formula, space group, functional, result
CdSeO3·H2O, Pnma, r2SCAN+rVV10, electron occupation of the 2p subshell per oxygen atom 5.0; centre of gravity of the occupied O 2p states with respect to the top of the valence band -2.82 eV
Mg5Rh2Ir, I4/mmm, r2SCAN meta-GGA, atomic volume 15.7 Å3/atom
La3In5S12, Ia-3d, r2SCAN+rVV10, elastic stiffness C11 97.2 GPa; elastic stiffness C12 57.3 GPa; elastic stiffness C44 29.3 GPa
FeIrPt2, Cmmm, r2SCAN meta-GGA, ρλ along the worst axis 8.36 ×10⁻¹⁶ Ω m²; spin polarization P of the electric current 24 %
Cs2Cu2ThTe4, C2/m, r2SCAN+rVV10, energy above the hull (EAH) 0.0 meV/atom; energy of cohesion 3.95 eV atom⁻¹; mass density 6.22 g/cc; formation energy per atom including spin-orbit coupling -1.030 eV atom⁻¹
SrAgF4, C2/m, r2SCAN meta-GGA, closest Ag–F contact distance 2.10 angstrom; closest Sr–F contact distance 2.48 angstrom
Mn2Rh9Ir, P4/mmm, r2SCAN meta-GGA, maximum spin moment within an atomic sphere 3.73 μB
Be2(BO3)(OH)·H2O, Cc, HSE06 hybrid DFT, theoretical band gap 7.52 eV
Lu2V2O7, P1, r2SCAN+U, electron effective mass mn* (density of states) 7.3 m₀; effective conduction band density of states (300 K) 4.9e+20 per cm³; gap to the next-higher conduction band in the same spin channel 0.06 eV; opposite-spin CB edge relative to the overall CB minimum 0.69 eV; effective hole mass 3.0 m₀; mdh* 2.2 m₀
Sn3(P2O7)2, P-1, r2SCAN+rVV10, formation energy from the elements -2.14 eV atom⁻¹
Hf3Zr2Rh2, C2/m, r2SCAN meta-GGA, ρλ along the worst axis 24.5 ×10⁻¹⁶ Ω m²
CdAl2GeO6, C2/c, r2SCAN meta-GGA, closest Ge–O contact distance 1.74 angstrom; closest Al–O contact distance 1.77 angstrom; closest Cd–O contact distance 2.29 angstrom